First-principles data

BLYP predicts that As₂O₃ (space group P31c) (under 10 GPa) has a calculated band gap of 2.44 eV. Experiment gives As2O3 (monoclinic, P21/c) at ambient pressure a band gap of 4.0 eV.
HSE06 predicts that Y4Sn3Ge (space group Cm) has a calculated band gap of 0.00 eV.
PBEsol+DMFT gives TiRu₅ (space group P6̄2m) a calculated band gap of 0.00 eV.
DD-RSH-CAM predicts that Gd₃Cu₂AgO₆ (space group C2/m) has a calculated band gap of 4.40 eV.
r2SCAN+SOC gives CaAu₄P₂ (space group R3̄m) a calculated band gap of 0.00 eV.
PBEsol gives Ti₂NiGa (space group P4/mmm) (keeping the Sc₂NiGa lattice) a calculated band gap of 0.00 eV.
HSE03 predicts that Zr4SbC2As (space group P-6m2) has a calculated band gap of 0.00 eV.
r2SCAN gives RuAuZn₂ (space group Fm3̄m) a calculated band gap of 0.00 eV.
HISS gives SrMgCu (space group P4/nmm) a calculated band gap of 0.00 eV.
r2SCAN gives InGa₂P₂As (space group I4̄m2) (under 6 GPa) a calculated band gap of 1.48 eV.
HSE06 predicts that NbAsP (space group P4/nmm) has a calculated band gap of 0.00 eV.
B1WC predicts that Ga4NAs2Sb (space group I-42m) (at 0.5 GPa) has a calculated band gap of 1.25 eV.
DD-r2SCANH gives Ga3AlP2As2 (space group Pmm2) (at 1.5 GPa) a calculated band gap of 2.03 eV.
HSE06+D3 predicts that InPCl6 (space group P312) has a calculated band gap of 3.67 eV.
optB88-vdW predicts that MgPt₂Sn (space group I4/mmm) has a calculated band gap of 0.00 eV.
OFR2 gives LaAu₂Cd₂ (space group Fmmm) a calculated band gap of 0.00 eV.
WC gives SrCu₅ (space group F4̄3m) (keeping the SrAu₅ lattice) a calculated band gap of 0.00 eV.
r2SCAN predicts that Sc₃Pd₂Ni (space group P4/mmm) (ε_[110] = -2%, uniaxial) has a calculated band gap of 0.00 eV.
DD-RSH-CAM+SOC predicts that LuYTa₂O₈ (space group P2) (keeping the LaYTa₂O₈ lattice) has a calculated band gap of 7.16 eV.
HSE06 gives SrPbSO₆ (space group P312) (keeping the CaPbSO₆ lattice) a calculated band gap of 3.43 eV.
LDA predicts that BiIn₃Se₆ (space group Pm) has a calculated band gap of 0.00 eV.
r2SCAN-L gives LaCd₂SnGe (space group I4mm) a calculated band gap of 0.00 eV.
HSE06 predicts that TaPd₂Al (space group Cmmm) has a calculated band gap of 0.00 eV.
HSE06 predicts that Sn₄PbGeS₂Te₄ (space group Cm) has a calculated band gap of 0.36 eV.
PBEsol gives In3Ga2Sb5 (space group R3m) a calculated band gap of 0.00 eV.
r2SCAN predicts that Cs₂PtS₂ (space group Immm) has a calculated band gap of 1.50 eV.
r2SCAN gives CdHfN₂ (space group R3̄m) a calculated band gap of 2.13 eV.
DD-r2SCANH gives SnBiO2Cl (space group I4mm) (on the lattice of SnBiO2Br) a calculated band gap of 3.10 eV.
HSE06 gives La₂LuAlO₆ (space group R3̄) a calculated band gap of 6.15 eV.
r2SCAN gives SrMg2SbBi (space group P3m1) (on the lattice of BaMg2SbBi) a calculated band gap of 1.25 eV.
HSE06 predicts that InGaAlAs3 (space group Pmm2) has a calculated band gap of 1.33 eV.
PBEsol predicts that AlIn₂Se₂P₂ (space group C2/m) has a calculated band gap of 0.00 eV.